Calculated properties

At the SevenNet-0 (machine-learned potential) level, Sr2Ca2Bi2O [Imm2] shows a formation energy per atom of -1.5 eV atom⁻¹.

At the PBE+U level, CaVSi2O7 [Cmcm] shows a formation energy per atom of -3.1 eV atom⁻¹.

At the PET-OMAD-S+D3(BJ) (machine-learned potential) level, Mg2Cd3Hg3Te8 [P222] shows a formation energy per atom of -0.3 eV atom⁻¹.

According to PBEsol, Zn5HgS3Te3 [P3m1] has a formation energy per atom of -0.4 eV atom⁻¹.

At the SevenNet-0 (machine-learned potential) level, In2CS [R3m] shows a formation energy per atom of 0.3 eV atom⁻¹.

At the PBEsol level, TiMoN2 [P-6m2] shows a formation energy per atom of -1.2 eV atom⁻¹.

At the revPBE level, CsVI3 [P6_3/mmc] (FM ordering) (remark: doubtful: it includes the strain energy of another functional's geometry) shows a formation energy per atom of -1.0 eV atom⁻¹.

According to r2SCAN, Ge3Sn [P6_3mc] has a formation energy per atom of 0.1 eV atom⁻¹.

According to r2SCAN, NbWS2Se2 [P-6m2] (remark: doubtful: it includes the strain energy of another functional's geometry) has a formation energy per atom of -0.8 eV atom⁻¹.

At the PET-OMat-S (machine-learned potential) level, CSi3 [P3m1] shows a formation energy per atom of 0.3 eV atom⁻¹.

At the PET-OMat-S (machine-learned potential) level, AuCu4Al5 [C2/m] shows a formation energy per atom of -0.2 eV atom⁻¹.

At the PBE level, CsSb4F13 [I-4] (remark: doubtful: it includes the strain energy of another functional's geometry) shows a formation energy per atom of -2.4 eV atom⁻¹.